A loss peak (mostly the O-H stretch of hydrogen-bonded OH bonded to Si) in the infrared difference spectrum (after less before, reacting groups only, field normal to the surface, 20 cm-1 line width) of the step O-HfCl(OH)2* + H2O → O-Hf(OH)3* + HCl (earlier: HfCl4 binds at O-H and loses Cl as HCl, then H2O replaces the grafted group's Cl with OH, releasing HCl (twice)) on Q³ α-cristobalite SiO₂(101) surface (4.9 SiOH nm⁻²) (supercell cross-section 1.6 nm²) was studied in r²SCAN+rVV10 (remark: such values missed their lab check in r2SCAN+rVV10; the product may have lower forms), where its band position (harmonic approximation) equals 3411 1/cm.